Formula & Space group & Method & Electrons per atom (filled shells, La 5d) & Band centre from the valence band top (filled shells, La 5d) [eV] & Electrons per atom (filled shells, La 4f) & Band centre from the valence band top (filled shells, La 4f) [eV] & Electrons per atom (filled shells, Gd 5d) & Band centre from the valence band top (filled shells, Gd 5d) [eV] \\
\hline
LaGdZn2As2O2 & P4mm & r2SCAN meta-GGA & 1.4 & -4.21 & 0.2 & -3.15 & 1.3 & -4.23 \\